When an In atom occupying a Ru lattice site (In_Ru) in Co₂NiRu in No. 187 (1 in 9) is calculated with PBEsol+DMFT, the maximum dynamically screened moment of a d shell in the paramagnetic state is 0.854 Bohr magnetons and the largest equal-time local magnetic moment of any d shell is 1.648 Bohr magnetons.
We ran PBEsol+DMFT on chromium diboride in No. 194 and found that its maximum dynamically screened moment of a d shell in the paramagnetic state is 0.163 Bohr magnetons and its largest equal-time local magnetic moment of any d shell is 1.859 Bohr magnetons.
When Br₇Mn₂Rb₃ in No. 139 is calculated with PBEsol+DMFT (remark: not the ground state), the maximum dynamically screened moment of a d shell in the paramagnetic state is 4.856 Bohr magnetons and the largest equal-time local magnetic moment of any d shell is 4.870 Bohr magnetons.
We ran PBEsol+DMFT on AgAuCr₂Pd₄ in No. 139 and found that its maximum dynamically screened moment of a d shell in the paramagnetic state is 4.346 Bohr magnetons and its largest equal-time local magnetic moment of any d shell is 4.432 Bohr magnetons.
When Hf3Ti3CuTe2 in P-62m is calculated with PBEsol+DMFT, the maximum dynamically screened moment of a d shell in the paramagnetic state is 0.173 Bohr magnetons, the largest equal-time local magnetic moment of any d shell is 1.666 Bohr magnetons and the mass enhancement m*/m is 1.142.
We ran PBEsol+DMFT on a neutral Co vacancy in SrLaCoH6 in F-43m (36-atom cell) and found that its maximum dynamically screened moment of a d shell in the paramagnetic state is 0.492 Bohr magnetons and its largest equal-time local magnetic moment of any d shell is 1.331 Bohr magnetons.
When Fe₁₁Si₅ in No. 221 is calculated with PBEsol+DMFT, the maximum dynamically screened moment of a d shell in the paramagnetic state is 2.349 Bohr magnetons and the largest equal-time local magnetic moment of any d shell is 2.610 Bohr magnetons.
We ran PBEsol+DMFT on CrHfP in No. 62 and found that its maximum dynamically screened moment of a d shell in the paramagnetic state is 0.945 Bohr magnetons, its largest equal-time local magnetic moment of any d shell is 2.154 Bohr magnetons and its mass enhancement m*/m is 1.965.
We ran PBEsol+DMFT on Al₂₃Mn₁₂Tl in No. 38 (remark: not the ground state) and found that its maximum dynamically screened moment of a d shell in the paramagnetic state is 2.153 Bohr magnetons and its largest equal-time local magnetic moment of any d shell is 2.714 Bohr magnetons.
We ran PBEsol+DMFT on Mn₂S₄V (110) in No. 12 (9.2 Å film) and found that its maximum dynamically screened moment of a d shell in the paramagnetic state is 4.262 Bohr magnetons and its largest equal-time local magnetic moment of any d shell is 4.338 Bohr magnetons.
We ran PBEsol+DMFT on CuLaO₃ in No. 74 and found that its maximum dynamically screened moment of a d shell in the paramagnetic state is 0.108 Bohr magnetons and its largest equal-time local magnetic moment of any d shell is 0.941 Bohr magnetons.
We ran PBEsol+DMFT on Hf substituting for Cr in rock-salt CrN in Fm-3m (25% Hf) (remark: not the ground state) and found that its maximum dynamically screened moment of a d shell in the paramagnetic state is 2.798 Bohr magnetons and its largest equal-time local magnetic moment of any d shell is 3.057 Bohr magnetons.
We ran PBEsol+DMFT on HfInPtRh (100) in No. 119 (4.2 Å film) and found that its maximum dynamically screened moment of a d shell in the paramagnetic state is 0.040 Bohr magnetons, its largest equal-time local magnetic moment of any d shell is 1.172 Bohr magnetons and its mass enhancement m*/m is 1.021.
When Co₂GaIr (110) in No. 216 (8.2 Å film) is calculated with PBEsol+DMFT, the maximum dynamically screened moment of a d shell in the paramagnetic state is 1.816 Bohr magnetons, the largest equal-time local magnetic moment of any d shell is 1.998 Bohr magnetons and the mass enhancement m*/m is 4.971.
We ran PBEsol+DMFT on a Ti atom occupying a Sc lattice site (Ti_Sc) in RhScZn₄ in No. 216 (1 in 4) and found that its maximum dynamically screened moment of a d shell in the paramagnetic state is 0.969 Bohr magnetons and its largest equal-time local magnetic moment of any d shell is 1.866 Bohr magnetons.
We ran PBEsol+DMFT on FeCo2 in R3m and found that its maximum dynamically screened moment of a d shell in the paramagnetic state is 2.414 Bohr magnetons and its largest equal-time local magnetic moment of any d shell is 2.713 Bohr magnetons.
We ran PBEsol+DMFT on a neutral vacancy on the Mg sublattice (V_Mg) (site 2 of 2) in H₁₆Mg₇Ti in No. 225 (24-atom cell) and found that its maximum dynamically screened moment of a d shell in the paramagnetic state is 0.911 Bohr magnetons and its largest equal-time local magnetic moment of any d shell is 1.633 Bohr magnetons.
When HfNi₄P₂ in No. 136 is calculated with PBEsol+DMFT, the maximum dynamically screened moment of a d shell in the paramagnetic state is 0.074 Bohr magnetons and the largest equal-time local magnetic moment of any d shell is 0.993 Bohr magnetons.
When AlMnRh₂ (110) in No. 225 (6.3 Å film) is calculated with PBEsol+DMFT, the maximum dynamically screened moment of a d shell in the paramagnetic state is 4.058 Bohr magnetons and the largest equal-time local magnetic moment of any d shell is 4.144 Bohr magnetons.
When molybdenum tetrabromide in No. 12 is calculated with PBEsol+DMFT, the maximum dynamically screened moment of a d shell in the paramagnetic state is 0.807 Bohr magnetons and the largest equal-time local magnetic moment of any d shell is 1.883 Bohr magnetons.
When AsFeMn in No. 216 is calculated with PBEsol+DMFT, the maximum dynamically screened moment of a d shell in the paramagnetic state is 2.867 Bohr magnetons and the largest equal-time local magnetic moment of any d shell is 3.230 Bohr magnetons.
When CrFe4Ir in F-43m is calculated with PBEsol+DMFT, the maximum dynamically screened moment of a d shell in the paramagnetic state is 1.096 Bohr magnetons and the largest equal-time local magnetic moment of any d shell is 2.438 Bohr magnetons.
We ran PBEsol+DMFT on Co₂NiTa in No. 119 and found that its maximum dynamically screened moment of a d shell in the paramagnetic state is 0.466 Bohr magnetons, its largest equal-time local magnetic moment of any d shell is 1.474 Bohr magnetons and its mass enhancement m*/m is 1.687.
When Sb substituting for Se (site 2 of 4) in Mo2CrS2Se4 in P3m1 (1 in 16) is calculated with PBEsol+DMFT (remark: doubtful: the cells may differ in a second way, such as a distortion that only some of them made, so their differences needn't come from the stated change), the maximum dynamically screened moment of a d shell in the paramagnetic state is 1.001 Bohr magnetons and the largest equal-time local magnetic moment of any d shell is 2.244 Bohr magnetons.